{"formula": "monoclinic HfO2", "case": "N–Ti defect pair (NO–TiHf), charge +2, spin 1/2, on the O site with 3 Hf at a mean 2.08 Å, about C1 symmetry, nucleus: O with 1 Ti at 1.93 Å and 2 Hf at 2.13 to 2.20 Å, 2.46 Å from the atom with the most spin", "xc": "HSE06", "smallest-magnitude principal value of the ¹⁷O hyperfine tensor [MHz]": -2.59, "oxygen-17 hyperfine interaction tensor eigenvalue with the middle absolute value [MHz]": -3.12, "oxygen-17 hyperfine interaction tensor eigenvalue farthest from zero [MHz]": -30.8, "core correction A1c to the ¹⁷O Fermi-contact hyperfine coupling [MHz]": 7.89}
{"formula": "O vacancy near the SiO2/GaN interface, polar faces of GaN", "case": "1.1 Å into the amorphous SiO2 from interface 2, the N face, (000-1), of GaN against SiO2, total charge 0, reaction: Si-Si + H2O → Si-OH + H-Si", "xc": "HSE06 + transition-state theory with a kT/h prefactor", "remark": "one path at one site in one model; the bonds that change differ from those named; not checked against measurements", "log10 of the forward rate constant (s⁻¹) from the ZPE-corrected barrier at 125 °C": -11.9, "log10 of the forward rate constant (s⁻¹) from the ZPE-corrected barrier at 400 °C": -1.5, "log10(k_reverse [s⁻¹]) at 125 °C, incl. ZPE": -7.8, "log10(k_reverse [s⁻¹]) at 400 °C, incl. ZPE": 0.9}
{"formula": "a-In-Zn-O (cation ratio In:Zn = 1:2)", "case": "O atom (bonded to 1 In and 3 Zn at 1.99 to 2.23 Å), pristine, quenched model 6", "xc": "r2SCAN", "remark": "such values missed their lab check; a learned potential made the glass", "nuclear quadrupole coupling constant C_Q of ¹⁷O [MHz]": 4.32, "asymmetry ηQ of the quadrupole coupling tensor": 0.14}
{"formula": "bare amorphous InGaZnO4 substrate", "case": "C atom (bonded to O and Co; C-O 1.14 Å, C-Co 1.76 Å; one of 5 alike) of intact adsorbed dicobalt hexacarbonyl tert-butylacetylene, coverage 0.86 × 10¹⁴ cm⁻²", "xc": "r²SCAN ΔSCF on r²SCAN+rVV10 geometries", "remark": "not checked against measurements; one small patch, and a learned potential made the glass; less sure, as electrons probably drifted into a level that the hole pulls down", "core-level C 1s binding-energy shift (relative to C bonded to O and Co in gaseous CCTBA, a mean over 6 such atoms) [eV]": 0.04, "final-state (screening) part of the C 1s shift (relative to C bonded to O and Co in gaseous CCTBA, a mean over 6 such atoms) [eV]": -0.80}
{"formula": "a-In-Ga-O (cation ratio In:Ga = 2:1)", "case": "O atom (bonded to 4 In; 3.37 Å from the defect) at an O vacancy holding two H (charge +2; as one H on metal and a hydroxyl; the missing O was bonded to 2 In and 2 Ga; nearest metals Ga at 1.9 Å, In at 2.2 Å, In at 2.3 Å, Ga at 3.3 Å and Ga at 3.5 Å)", "xc": "r2SCAN", "remark": "not checked against measurements; a learned potential made the glass; without the cell's charged background, about 0.2 eV higher per unit of positive charge; with the core hole its sign may differ", "O 1s XPS binding energy shift (initial-state approximation) referenced to the mean of all O sites in the defect-free film [eV]": -0.02, "O 1s binding energy shift in the initial-state approximation, relative to the same atom without the defect [eV]": -0.12}
{"formula": "nitrided SiO2 on the (0001) and (000-1) faces of 4H-SiC", "case": "Si atom (bonded to 4 O at 1.57 to 1.79 Å; 2.8 Å from the defect's centre; 5.0 Å into the amorphous SiO2 from the interface at the C face (000-1) of 4H-SiC) at an O vacancy (charge +2; 2.3 Å into the amorphous SiO2 from the interface at the C face (000-1) of 4H-SiC) in a stack", "xc": "PBEsol ΔSCF on HSE06 geometries", "remark": "atoms' shifts narrowly missed their lab check; one small model of the interface; the frozen core made Si's shifts 12% too large in test molecules; not converged with the cell's size", "XPS binding-energy shift of Si 2p from the same atom's defect-free value [eV]": 1.90, "initial-state component of the Si 2p CLS vs. the same atom in the defect-free cell [eV]": 1.85}
{"formula": "step RhCl(PF3)2* + B* → Rh(PF3)2* + BCl* on Rh(211) with a preadsorbed B coverage of 11.2 nm⁻²", "case": "1.78 nm² surface supercell", "xc": "optB88-vdW//rev-vdW-DF2", "remark": "the same calculation in rev-vdW-DF2 missed its lab check on clean surfaces' barriers; the surface itself rearranges; a bond is so stretched that an adsorbate may be little more than its pieces; it may split as it lands", "E_act vs. separately adsorbed reactants [eV]": 0.66}
{"formula": "amorphous indium gallium zinc oxide with an atomic ratio of In:Ga:Zn = 2:1:1", "case": "O atom (bonded to 1 In, 1 Ga and 1 Zn; to 2 In, 1 Ga and 1 Zn without the defect; 3.42 Å from the defect) at an O vacancy with one H 3.7 Å away (charge -1; as H on metal; the missing O was bonded to 1 In, 1 Ga and 1 Zn; the metals nearest to the vacant site are In at 2.2 Å, In at 2.6 Å, Ga at 3.3 Å, Zn at 3.6 Å and Ga at 3.8 Å)", "xc": "HSE06 on r²SCAN geometries", "remark": "such values missed their lab check; a learned potential made the glass; it may ionize in a larger cell; metals trap two of the electrons, and in HSE06 such forms are almost never as stable as charge +1; includes a lasting rearrangement of the glass", "nuclear quadrupole coupling constant C_Q of ¹⁷O [MHz]": 3.49}
{"formula": "tetragonal SrTiO3", "sg": "I4/mcm", "case": "Tc on Ti's site, net spin 1 μB at charge +2 and 2 μB at charge +1", "xc": "r2SCAN", "remark": "the carrier changes its orbital on the way; depends on the cell's size; may include a distortion of the host itself; such barriers missed their lab check, and real ones can be far lower", "Marcus barrier height for electron trapping at the defect with charge +2 [eV]": 0.08, "hole capture barrier from Marcus theory (initial charge state +1) [eV]": 0.02}
{"formula": "OH-terminated m-ZrO2(-111) (4.5 bridging OH nm⁻²)", "case": "surface O atom (bonded to H and Zr, and to Si of the adsorbate; 0.9 Å above the adsorbate-free surface's top heavy atom) beside intact adsorbed SiH3(NiPr2), coverage 0.75 × 10¹⁴ cm⁻²", "xc": "PBEsol ΔSCF on r²SCAN+rVV10 geometries", "remark": "its lab check passed, but had no case like this; a bond of the surface opens", "BE(O 1s) relative to E_vac of the surface prior to adsorption (single-line experimental calibration) [eV]": 536.81, "O 1s core-level shift with respect to the substrate line [eV]": 1.98}
{"formula": "W(110) with 10.6 × 10¹⁴ F atoms/cm² adsorbed onto its 0.5 ML (2×1) phase of threefold-hollow O", "case": "reaction HF(g) → F(surface) + 1/2 H2(g), surface unit cell of 1.13 nm²", "xc": "r²SCAN+rVV10", "remark": "this method missed its lab check; a rebuilt layer, which a real surface needn't reach", "average reaction energy from zero to this coverage [eV]": -0.93}
{"formula": "polar orthorhombic (Pca2_1) HfO2, Mg on 3.12% of cation sites, compensating O vacancies on 1.56% of O sites, uncompensated O vacancies on 3.12% of O sites", "case": "fully relaxed, one Hf31MgO61 special quasirandom structure (SQS), single-domain, x_1 along the long axis and x_3 along P, with P referenced to fluorite", "xc": "r2SCAN", "remark": "not checked against measurements", "piezoelectric charge coefficient (d33) [pm/V]": -2.1, "piezoelectric charge coefficient (d31) [pm/V]": -3.3, "piezoelectric charge coefficient (d32) [pm/V]": -1.6, "piezoelectric charge coefficient (d15) [pm/V]": -3.5, "piezoelectric charge coefficient (d24) [pm/V]": 6.5, "clamped-film piezoelectric coefficient d33,f along c [pm/V]": -3.56}
{"formula": "the reaction Pt(CH3)2(CO)2* → Pt(CH3)2(CO)* + CO* on Si-terminated PtSi(011) (axes b < a < c) precovered with 2.5 H per nm²", "case": "1.58 nm² cell", "xc": "r²SCAN+rVV10//rev-vdW-DF2", "remark": "the same calculation in rev-vdW-DF2 missed its lab check on clean surfaces' barriers; only an estimate, as no saddle converged", "ETS − E(gas-phase reactant) [eV]": -1.33, "change in transition-state energy from the clean surface, with both energies relative to the gas [eV]": -0.09}
{"formula": "clean (10-10) surface of GaN", "case": "Ga atom (bonded to 3 C, and to N of the surface) of intact adsorbed GaMe3, coverage 1.01 × 10¹⁴ cm⁻²", "xc": "r²SCAN ΔSCF on r²SCAN+rVV10 geometries", "remark": "not checked against measurements; at best metastable, as a reacted form is lower", "shift in gallium 2p3/2 core-electron binding energy (ΔCEBE) from Ga bonded to 3 C in the free Ga(CH₃)₃ molecule [eV]": -2.26, "initial-state component of the Ga 2p3/2 core-level shift (CLS) with respect to Ga bonded to 3 C in the free GaMe3 molecule [eV]": -0.58, "final-state relaxation contribution to the Ga 2p3/2 XPS shift relative to Ga bonded to 3 C in the gas-phase GaMe3 molecule [eV]": -1.68}
{"formula": "bare RuO2(110)", "case": "ordered monolayer of the sulfonic acid C6H6O3S (R-SO3H → RSO3* + H*, R = phenyl, H* on a surface anion), 3.4 molecules per nm², 2 per cell", "xc": "rev-vdW-DF2", "remark": "this kind of calculation missed its lab check; r2SCAN+rVV10's magnetism here may be an artefact; such tilts were far too large; without spin, though the layer may be magnetic", "average cant angle of the tails, measured from the surface normal [degrees]": 37.5}
{"formula": "Q³ α-cristobalite SiO2(101) surface (4.9 SiOH nm⁻²)", "case": "band of the O-H stretch of hydrogen-bonded OH bonded to Si (the higher in wavenumber of 2 such; one mode per cell) at the reacting site after the step O-H* + Hf(OiPr)4 → O-Hf(OiPr)3* + iPrOH, 1.6 nm² supercell", "xc": "r²SCAN+rVV10", "remark": "such values missed their lab check in r2SCAN+rVV10; the product may have lower forms", "ν̃_harm [cm⁻¹]": 3475, "harmonic wavenumber ν̃ of the deuterated analogue (D instead of H) [cm⁻¹]": 2538}